Simulation summary

Cleavage through a sheet of Si on Co sites in the (0001) plane of Co in P6_3/mmc, #194 (Si areal density 4.78 nm⁻², i.e. 1 per 4 in-plane primitive cells, uncharged cell, interlayer spacing 1.98 Å at the cut) was studied in RPBE on rescaled PBEsol geometries (remark: not checked against measurements), where its Griffith work of fracture after relaxation (both fracture surfaces together) equals 3.44 J/m².
Cleavage on the (110) plane of Si in Fd-3m (with a stepped cut in a cell of 7.69 × 10.88 Å) was studied in HSE06 on r²SCAN geometries (remark: not checked against measurements), where its relaxed W_sep (two-surface total, lowest-energy r2SCAN geometry found) equals 3.37 J/m².
Within RPBE on rescaled r²SCAN geometries, cleavage on the (100) plane of CoSi2 in Fm-3m, #225 (cubic fluorite, opposite faces terminated by Co and Si respectively, layer spacing 1.33 Å at the cleavage plane) (remark: not checked against measurements; may be of another magnetic state) is found to have a relaxed cleavage energy (sum over both faces, 1×1 cell) of 4.18 J/m², an ideal work of separation W_sep to create two unrelaxed surfaces of 4.24 J/m² and an ideal cleavage strength (rigid separation, estimated at the opening where the r2SCAN stress peaks) of 25.8 GPa.
Within PBEsol on rescaled r²SCAN geometries, cleavage through a sheet of Sc on Al sites in the (111) plane of Al in Fm-3m, #225 (Sc areal density 3.63 nm⁻², i.e. 1 per 4 in-plane primitive cells, uncharged cell, interlayer spacing 2.30 Å at the cut) (remark: not checked against measurements) is found to have a Griffith work of fracture after relaxation (both fracture surfaces together) of 2.06 J/m².
Cleavage through a sheet of Au on Cu sites in the (111) plane of Cu in Fm-3m, #225 (Au areal density 4.52 nm⁻², i.e. 1 per 4 in-plane primitive cells, uncharged cell, interlayer spacing 2.06 Å at the cut) was studied in PBEsol on rescaled r²SCAN geometries (remark: not checked against measurements), where its Griffith work of fracture after relaxation (both fracture surfaces together) equals 2.89 J/m².
Within DFT-r2SCAN, cleavage on the (110) plane of AuAl2 in Fm-3m, #225 (CaF2 prototype, layer spacing at the cut 2.12 Å, each side ending in a mixed Au/Al plane) (remark: not checked against measurements) is found to have a relaxed cleavage energy (sum over both faces, 1×1 cell) of 2.66 J/m², an ideal work of separation W_sep to create two unrelaxed surfaces of 2.67 J/m², an ideal cleavage strength (rigid separation) of 18.8 GPa, an opening displacement at peak traction of 0.6 Å and an unrelaxed cleavage energy per broken bond of 0.53 eV.
Within RPBE on rescaled r²SCAN geometries, cleavage on the (111) plane of MoSi2 in I4/mmm, #139 (C11b, Si termination on both faces, layer spacing 0.37 Å at the cleavage plane) (remark: not checked against measurements) is found to have a relaxed cleavage energy (sum over both faces, 1×1 cell) of 4.34 J/m², an ideal work of separation W_sep to create two unrelaxed surfaces of 4.66 J/m² and an ideal cleavage strength (rigid separation, estimated at the opening where the r2SCAN stress peaks) of 35.2 GPa.
Cleavage through a sheet of Ni on Fe sites in the (110) plane of Fe in Im-3m, #229 (Ni areal density 4.55 nm⁻², i.e. 1 per 4 in-plane primitive cells, uncharged cell, interlayer spacing 1.97 Å at the cut) was studied in r²SCAN+rVV10 on rescaled PBEsol geometries (remark: not checked against measurements), where its Griffith work of fracture after relaxation (both fracture surfaces together) equals 5.54 J/m².
Cleavage on the (110) plane of InSb in F-43m (cut between atomic planes 2.32 Å apart, with In and Sb outermost on both sides) was studied in DFT-r2SCAN (remark: not checked against measurements), where its relaxed cleavage energy (sum over both faces, 1×1 cell) equals 0.885 J/m², its ideal work of separation W_sep to create two unrelaxed surfaces equals 1.571 J/m², its ideal cleavage strength (rigid separation) equals 9.64 GPa, its opening displacement at peak traction equals 0.69 Å and its unrelaxed cleavage energy per broken bond equals 1.49 eV.
Within DFT-r2SCAN, cleavage on the (110) plane of Nb in Im-3m, #229 (interlayer spacing 2.34 Å at the cleavage plane) (remark: not checked against measurements) is found to have a relaxed cleavage energy (sum over both faces, 1×1 cell) of 4.43 J/m², an ideal work of separation W_sep to create two unrelaxed surfaces of 4.53 J/m², an ideal cleavage strength (rigid separation) of 25.4 GPa, an opening displacement at peak traction of 0.8 Å and an unrelaxed cleavage energy per broken bond of 0.55 eV.
Cleavage on the (0001) plane of La2O3 in P-3m1, #164 (A-type structure, cut between atomic planes 1.79 Å apart, with O outermost on both sides) was studied in HSE06 on r²SCAN geometries (remark: not checked against measurements), where its relaxed cleavage energy (sum over both faces, 1×1 cell) equals 1.465 J/m².
Within RPBE on rescaled r²SCAN geometries, cleavage on the (100) plane of Rh in Fm-3m, #225 (interlayer spacing 1.90 Å at the cleavage plane) (remark: not checked against measurements) is found to have a relaxed cleavage energy (sum over both faces, 1×1 cell) of 4.30 J/m², an ideal work of separation W_sep to create two unrelaxed surfaces of 4.41 J/m² and an ideal cleavage strength (rigid separation, estimated at the opening where the r2SCAN stress peaks) of 31.1 GPa.
Within HSE06 on r²SCAN geometries, cleavage on the (010) plane of HfO2 in P21/c (baddeleyite structure, axes a < b < c, β = 100°, cut between atomic planes 0.08 Å apart, with O outermost on both sides) (remark: not checked against measurements; may depend on the slab's thickness; the slab may have begun to change phase, so it may depend on the thickness) is found to have a relaxed cleavage energy (sum over both faces, 1×1 cell) of 3.09 J/m².
Within DFT-r2SCAN, cleavage on the (100) plane of Pt2Si in I4/mmm (cut between atomic planes 1.97 Å apart, with Pt and Si outermost on both sides) (remark: not checked against measurements) is found to have a relaxed cleavage energy (sum over both faces, 1×1 cell) of 3.37 J/m², an ideal work of separation W_sep to create two unrelaxed surfaces of 3.60 J/m², an ideal cleavage strength (rigid separation) of 29.6 GPa, an opening displacement at peak traction of 0.45 Å and an unrelaxed cleavage energy per broken bond of 0.66 eV.
Cleavage on the (0001) plane of BN in P6_3/mmc, #194 (layered hexagonal structure, cleaved between atomic planes separated by 3.26 Å, each surface terminated by both B and N) was studied in optB88-vdW on rescaled r²SCAN+rVV10 geometries (remark: not checked against measurements), where its relaxed cleavage energy (sum over both faces, 1×1 cell) equals 0.444 J/m², its ideal work of separation W_sep to create two unrelaxed surfaces equals 0.444 J/m² and its maximum cohesive stress σ_max for rigid separation, estimated at the r2SCAN+rVV10 peak position equals 2.33 GPa.
Cleavage on the (112) plane of WSi2 in I4/mmm, #139 (C11b, Si termination on both faces, layer spacing 0.67 Å at the cleavage plane) was studied in DFT-r2SCAN (remark: not checked against measurements), where its relaxed cleavage energy (sum over both faces, 1×1 cell) equals 5.11 J/m², its ideal work of separation W_sep to create two unrelaxed surfaces equals 5.93 J/m², its ideal cleavage strength (rigid separation) equals 45.6 GPa, its opening displacement at peak traction equals 0.67 Å and its unrelaxed cleavage energy per broken bond equals 0.76 eV.
Within PBEsol on rescaled r²SCAN geometries, cleavage through a sheet of interstitial H in the (0001) plane of Ru in P6_3/mmc, #194 (H areal density 3.95 nm⁻², i.e. 1 per 4 in-plane primitive cells, uncharged cell, interlayer spacing 2.13 Å at the cut) (remark: not checked against measurements) is found to have a Griffith work of fracture after relaxation (both fracture surfaces together) of 5.51 J/m².
Within r²SCAN+rVV10 on r²SCAN geometries, cleavage on the (110) plane of Al3Sc in Pm-3m, #221 (L12 structure, cut between atomic planes 1.44 Å apart, with Al and Sc outermost on one side and Al on the other) (remark: not checked against measurements) is found to have a relaxed cleavage energy (sum over both faces, 1×1 cell) of 3.46 J/m², an ideal work of separation W_sep to create two unrelaxed surfaces of 3.59 J/m² and an ideal cleavage strength (rigid separation, estimated at the opening where the r2SCAN stress peaks) of 20.4 GPa.
Cleavage on the (111) plane of ZnS in F-43m, #216 (complementary Zn- and S-terminated surfaces, initial interplanar distance 2.34 Å at the cleavage plane) was studied in HSE06 on r²SCAN geometries (remark: not checked against measurements; may depend on the slab's thickness), where its relaxed cleavage energy (sum over both faces, 1×1 cell) equals 3.22 J/m².
Cleavage on the (100) plane of TiN in Fm-3m, #225 (cleavage across an interplanar gap of 2.12 Å, exposing Ti and N atoms on each side) was studied in PBEsol on rescaled r²SCAN geometries (remark: not checked against measurements), where its relaxed cleavage energy (sum over both faces, 1×1 cell) equals 3.00 J/m², its ideal work of separation W_sep to create two unrelaxed surfaces equals 3.66 J/m² and its ideal cleavage strength (rigid separation, estimated at the opening where the r2SCAN stress peaks) equals 33.4 GPa.
Within r²SCAN+rVV10 on r²SCAN geometries, cleavage on the (101) plane of In in I4/mmm, #139 (body-centred tetragonal structure, cut between atomic planes 2.72 Å apart) (remark: not checked against measurements; in r2SCAN the structure is unstable, or nearly so, even before it's strained) is found to have a relaxed cleavage energy (sum over both faces, 1×1 cell) of 1.036 J/m², an ideal work of separation W_sep to create two unrelaxed surfaces of 1.036 J/m² and an ideal cleavage strength (rigid separation, estimated at the opening where the r2SCAN stress peaks) of 5.13 GPa.
the L12 Al3Sc(111) / about 5 Å of melt-quenched TaN / L12 Al3Sc(111) junction (mean of 3 small samples, listed from the bottom up, close-packed rows parallel, the two leads aligned) was studied in DFT-r2SCAN (remark: this method missed its lab check; a learned potential made the glass; the film has reacted with the leads; the parted faces rebuild), where its relaxed separation work at the cut weakest under rigid separation equals 2.36 J/m².
Within DFT-r2SCAN, cleavage on the (210) plane of MgO in Fm-3m, #225 (cut between atomic planes 0.94 Å apart, with Mg and O outermost on both sides, reconstructed in a cell of 4.20 × 9.38 Å) (remark: not checked against measurements) is found to have a relaxed W_sep (two-surface total, lowest-energy r2SCAN geometry found) of 3.25 J/m².
Cleavage on the (100) plane of FeAl in Pm-3m, #221 (complementary Fe- and Al-terminated surfaces, initial interplanar distance 1.42 Å at the cleavage plane) was studied in RPBE on rescaled r²SCAN geometries (remark: not checked against measurements), where its relaxed cleavage energy (sum over both faces, 1×1 cell) equals 5.09 J/m², its ideal work of separation W_sep to create two unrelaxed surfaces equals 5.35 J/m² and its ideal cleavage strength (rigid separation, estimated at the opening where the r2SCAN stress peaks) equals 31.6 GPa.